First-principles data

W(CO)6 adsorbed on the clean Mo(110) surface (coverage 0.89 per nm², intact) was studied in r²SCAN+rVV10 (remark: partly dissociated, with a bond stretched by over 18%), where its d_min(W_ads-Mo_surf) equals 2.69 Å, its d_min(C_ads-Mo_surf) equals 2.02 Å, its d_min(O_ads-Mo_surf) equals 2.12 Å, its largest change in W-C bond length on adsorption equals 0.408 Å and its largest change in C-O bond length on adsorption equals 0.220 Å.